Simulation summary

At the DD-r2SCAN level, Ti on Al's site next to interstitial H in wurtzite AlN (space group P63mc) (net spin 1 μB at charge +1 and 0 μB at charge 0, in a metastable form at charge +1) (remark: one charge is never the lowest (negative U)) shows a configuration coordinate displacement ΔQ for the +1/0 transition of 1.32 amu^½ Å and a largest atomic displacement between the +1 and 0 charge states of 0.26 Å.

At the PBEsol + harmonic transition-state theory on rescaled RPBE geometries and vibrations level, interstitial He (He_i) diffusion in Co (space group P6_3/mmc) (ferromagnetic, in the fastest direction, along [001]) (remark: not checked against measurements; rough, as the barrier is comparable to kT; most of the impurity would be trapped at vacancies, so a measured diffusivity would be lower) shows a log₁₀ D (D in m²/s) at 100 °C of -7.2, a log₁₀ D (D in m²/s) at 400 °C of -7.1, a log₁₀ D (D in m²/s) at 800 °C of -7.1, an effective activation energy of diffusivity, −k_B d(ln D)/d(1/T), at 400 °C of 0.01 eV and a log10 D_0 (D_0 in m²/s, T = 400 °C) of -7.0.

According to rev-vdW-DF2, the CoSi2(110) slab with one In atom substituted at the Si site 3.8 Å below its Co/Si-terminated surface (remark: this method missed its lab check on pure metals) has a substitution energy of In for Si (In referenced to gas-phase InH3 minus 3/2 H2, Si to solid Si) of -0.21 eV.

At the r2SCAN meta-GGA level, tungsten in place of an copper atom in amorphous Cu50Zr50 (unweighted average over sites) (remark: this method missed its lab check; a learned potential made the glass; some hops differ from the host atom's; only 1 site gave a value; sites were chosen for an easy hop of the host's atom) shows a relative activation energy for vacancy hopping vs Cu (barrier difference less binding) of -0.46 eV.

According to HISS, Cu substituting for B in cubic BAs (space group F-43m) (total magnetic moment 2 μB for q = 0 and 1 μB for q = -1) (remark: the spin is unsure) has a configuration coordinate displacement ΔQ for the 0/-1 transition of 2.22 amu^½ Å and a largest atomic displacement between the 0 and -1 charge states of 0.13 Å.

According to rev-vdW-DF2, the surface reaction SiBr3CH3* → SiBr3* + CH3* on tetragonal MoSi2(110) (Mo/Si termination) (remark: this method missed its lab check) has an E_a from the adsorbed reactant of 1.69 eV and an E_a,app (from the gas-phase reactant) of -0.60 eV.

According to HSE06 ΔSCF on r2SCAN+rVV10 geometries, an O atom (bonded to C) of intact adsorbed CO on bare amorphous Al2O3 (coverage 0.90 per nm²) (remark: not checked against measurements; one small patch, and a learned potential made the glass; less sure, as electrons probably drifted into a level that the hole pulls down) has an O 1s binding energy shift relative to O bonded to C in gas-phase CO of -0.68 eV.

At the r2SCAN+rVV10 level, BN (space group P6_3/mmc) (layered hexagonal form, shear on (0001) in [2-1-10], remaining stress components zero) shows a G (small strain) of 6.2 GPa.

At the r2SCAN meta-GGA level, Cu diffusion along the Σ13 (510)[001] symmetric tilt grain boundary in fcc Al (remark: this method missed its lab check) shows a total activation energy for diffusion along [001] of 0.49 eV.

According to B3LYP-D4/C-PCM, the second transition state (TS2) of Nb–N bond cleavage by H3PO4 in water, NbO(OH)2–NHNbO(OH)2 cluster model of the oxidised niobium nitride surface (3 further explicit waters, etchant at 1 mol/L, a path on which the metal first binds the new group; at this point: H transfer) has an absolute value of the imaginary frequency of 619 1/cm.

At the binary-encounter-Bethe (BEB) theory on G0W0 levels//ωB97X-D3(BJ) level, gaseous GeMe(OH)2 (name: dihydroxo(methyl)germanium) (remark: not checked against measurements) shows a total electron impact ionisation cross-section at 70 eV of 10.6 Å², a total electron impact ionisation cross-section at 100 eV of 10.4 Å², a total electron impact ionisation cross-section at 200 eV of 8.44 Å², a total electron impact ionisation cross-section at 500 eV of 5.03 Å² and a total electron impact ionisation cross-section at 1000 eV of 3.06 Å².

According to HISS, an N dangling bond (backed by two Ga and one Al) near the interface of Si3N4 on the polar faces of Al0.25Ga0.75N (1.0 Å into the Al0.25Ga0.75N from interface 2, the N face, (000-1), of Al0.25Ga0.75N against Si3N4, total charge 0, reaction: N-H → bare N + H on a nearby anion) (remark: one path at one site in one model; the bonds that change differ from those named; not checked against measurements) has an activation barrier in the forward direction of 0.86 eV, an E_a,rev of 1.25 eV and a reaction energy (negative = exothermic) of -0.39 eV.